At the PBEsol on r2SCAN geometries level, the nitrogen vacancy at the (11$\bar{2}$0) prismatic stacking fault in aluminium nitride [P6$_3$mc] (1/2[1$\bar{1}$01] shift, net charge +1 in units of the elementary charge) (remark: not checked against measurements) shows a ΔE$_{seg}$ (site adjacent to the fault plane, nearest position, negative = segregation favored) of -0.446 eV.